Calculated properties

crystal  symmetry  system  lab value  theory  remark  result
Ar  Fm-3m  pressure: 4 GPa  Ar (fcc, Fm-3m) at ambient pressure: bulk modulus = 2.7 GPa  rVV10  -  K0 27 GPa
In2B4PSb5  P3m1  (0001) plane strained biaxially by -1.5%  -  DFT-LDA  -  theoretical band gap Eg 0.0 eV
N  R-3c  pressure: 2 GPa  -  PET-MAD-S 1.6+D3(BJ) (machine-learned potential)  -  mean atomic volume 16 Å³/atom
ZnAlSbSe  R3m  -  -  WC  doubtful: the gap is so narrow that the bands may be inverted  orientationally averaged effective hole mass (harmonic average) 0.158 mₑ
Na2CuSnCl6  R3  pressure: 1 GPa  -  r2SCAN meta-GGA  -  density of electronic states g(E) within roughly 0.2 eV on either side of the Fermi level 0.205 states/eV per atom
LaBiIn2O6  Pmn21  -  -  DFT (PBEsol)  -  50th-percentile optical transition energy 6.336 eV
C12H12S4  P21/c  -  -  r2SCAN+D3(BJ)  -  distance from hydrogen to the closest atom in its first coordination shell 1.089 angstrom; longest H–X distance (X = first-shell neighbor) 1.095 angstrom
ordered Ba2.5Sr0.5LaZn4  I4/mmm  -  -  DFT (PBEsol)  -  E_f -0.2 eV atom⁻¹